Computed values

* AlN(0001) with its top Al layer fully capped by NH₂ and NH₃ in a 3:1 ratio, surface N atom (bonded to H and Al, and to C of the adsorbate; accepting 2 H bonds from N, donating an H bond to N; level with the adsorbate-free surface's top heavy atom; one of 2 alike) beside reacted hexafluorobutadiene (split into C4HF5 (with H from the slab, on N) and F (with no bond to the surface)), at a coverage of 1.00/nm²: HSE06 ΔSCF on r²SCAN+rVV10 geometries (remark: its lab check passed, but had no case like this; the slab has an unscreened polarization field; the slab's own field lowers the top's lines by roughly 0.55 eV against the substrate's; other products may be lower) N 1s binding energy (referenced to the vacuum level of the adsorbate-free surface, calibrated to one measured line) 401.83 eV, ΔBE(N 1s) vs. the substrate peak 1.07 eV
* missing O atom with N added, near the boundary of amorphous HfO₂ on amorphous In₃GaZn₂O₈, 2.9 Å from interface 1 on the amorphous In₃GaZn₂O₈ side: HSE06 (remark: one site in one model; shallow levels aren't counted; includes a wider rearrangement of the stack; its depth differs with its charge) most stable defect charge state with the Fermi energy at the amorphous In₃GaZn₂O₈ valence-band edge 4 e, most stable charge state when EF lies at the CBM of a-In₃GaZn₂O₈ -1 e